First-principles data

Within transition-state theory on rev-vdW-DF2//r²SCAN+rVV10 (no better than guessing on published processes), the initial uptake of MoO2Cl2 after the inhibitor 3-hexyne (100 Pa; a full layer wherever it stays) on clean (110) surface of molybdenum in comparison with amorphous Ta2O5 bearing 4.7 OH per square nanometer (precursor at 10 Pa) (remark: this method missed its lab check on sticking probabilities; first steps on ideal surfaces, not a film's selectivity; one patch of a glass that a learned potential made; the slab has a lower form; this approach missed its lab check on selectivity; uptake on Mo(110) is rough; uptake on Ta2O5 may be too high) is found to have a log10 of the uptake rate on Mo(110) over that on Ta2O5 (250 °C) of -7.7, a log10 of the uptake rate on Mo(110) over that on Ta2O5 (400 °C) of -7.0 and a log10 of the uptake rate on Mo(110) over that on Ta2O5 (550 °C) of -6.3.